| crystal | functional | remark | result |
|---|---|---|---|
| Fm-3m TiN(100) on P21/c Co2Al9(001) | r²SCAN+rVV10 | - | interface separation energy 2.33 J/m2; minimum interfacial distance 1.87 angstrom; Φ(TiN) − Φ(Co₂Al₉) -1.52 eV |
| YB₆(110)/MgO(100) stack | r²SCAN+rVV10 | this method failed a lab check: work of separation | interface separation energy 1.37 J/m2 |
| Fm-3m CoSi2(111) on Fm-3m NiSi2(111) | r²SCAN+rVV10 | - | interface separation energy 3.47 J/m2; minimum interfacial distance 2.23 angstrom; Φ(CoSi₂) − Φ(NiSi₂) 0.541 eV |
| SnO₂(100)/Si(111) stack, coincidence cell 3 | r²SCAN+rVV10 | - | interface separation energy 2.85 J/m2; minimum interfacial distance 1.64 angstrom; interface dipole 1.08 eV |
| Mo(110)/Pd₂Ge(10-10) stack | r²SCAN+rVV10 | - | interface separation energy 3.96 J/m2; minimum interfacial distance 2.59 angstrom; Φ(Mo) − Φ(Pd₂Ge) 0.0113 eV |
| P-3m1 Ag2F(10-10) on I4/mmm SnF4(001) | r²SCAN+rVV10 | this method failed a lab check: work of separation | interface separation energy 0.419 J/m2 |
| NaMgF₃(001)/ZnSnF₆(01-12) stack | r²SCAN+rVV10 | - | interface separation energy 0.915 J/m2; minimum interfacial distance 1.97 angstrom; interface dipole -1.38 eV |
| NdSb(100)/CdO(100) stack, coincidence cell 2 | r²SCAN+rVV10 | this method failed a lab check: work of separation | interface separation energy 1.10 J/m2 |
| HfN(100)/MgTe(10-10) stack | r²SCAN+rVV10 | this method failed a lab check: work of separation | interface separation energy 0.750 J/m2 |
| MgCl₂(0001)/CaCd₂Sb₂(0001) stack | r²SCAN+rVV10 | - | interface separation energy 0.216 J/m2; minimum interfacial distance 3.26 angstrom; interface dipole -0.406 eV |
| HfSi(001)/monoclinic HfO₂(10-1) stack, coincidence cell 2 | r²SCAN+rVV10 | this method failed a lab check: work of separation | interface separation energy 1.58 J/m2 |
| RuP₂(010)/GdGaO₃(100) stack | r²SCAN+rVV10 | - | interface separation energy 1.54 J/m2; minimum interfacial distance 1.68 angstrom; interface dipole 1.93 eV |
| rhombohedral Al₂O₃(01-12)/GdAlO₃(110) stack | r²SCAN+rVV10 | - | interface separation energy 2.31 J/m2; minimum interfacial distance 1.78 angstrom; interface dipole 0.762 eV |
| P-3m1 Ta2C(10-10) on Pmc21 AlGaN2(010) [wurtzite (10-10)] | r²SCAN+rVV10 | this method failed a lab check: work of separation | interface separation energy 4.67 J/m2 |
| TiAlN₂(001) [rock salt (100)]/fcc Co(111) stack | r²SCAN+rVV10 | - | interface separation energy 3.17 J/m2; minimum interfacial distance 2.08 angstrom; Φ(TiAlN₂) − Φ(Co) -3.45 eV |
| LiOH(001)/BaO(100) stack | r²SCAN+rVV10 | - | interface separation energy 0.654 J/m2; minimum interfacial distance 1.62 angstrom; interface dipole -0.404 eV |
| NdTe(100)/BaS(100) stack | r²SCAN+rVV10 | this method failed a lab check: work of separation | interface separation energy 1.01 J/m2 |
| P42/mnm RuO2(110) on Pm-3m TbHg(110) | r²SCAN+rVV10 | - | interface separation energy 3.85 J/m2; minimum interfacial distance 2.10 angstrom; Φ(RuO₂) − Φ(TbHg) 2.02 eV |
| Mg(10-10)/Zr₃Ge(110) stack, coincidence cell 3 | r²SCAN+rVV10 | - | interface separation energy 2.28 J/m2; minimum interfacial distance 2.88 angstrom; Φ(Mg) − Φ(Zr₃Ge) -0.118 eV |
| PbCl₂(100)/Ge(100) stack | r²SCAN+rVV10 | - | interface separation energy 0.693 J/m2; minimum interfacial distance 2.27 angstrom; interface dipole 1.12 eV |
| PbF₂(111)/BaSnF₆(11-20) stack | r²SCAN+rVV10 | - | interface separation energy 0.515 J/m2; minimum interfacial distance 2.53 angstrom; interface dipole -0.396 eV |
| tetragonal ZrO₂(001)/K₂PtS₂(001) stack | r²SCAN+rVV10 | - | interface separation energy 0.402 J/m2; minimum interfacial distance 2.81 angstrom; interface dipole 1.27 eV |
| NaCl(100)/tetragonal HfO₂(001) stack | r²SCAN+rVV10 | - | interface separation energy 0.302 J/m2; minimum interfacial distance 2.61 angstrom; interface dipole -0.545 eV |
| Fm-3m Li2Se(111) on P63mc CdSe(10-10) | r²SCAN+rVV10 | - | interface separation energy 0.550 J/m2; minimum interfacial distance 2.45 angstrom; interface dipole -1.72 eV |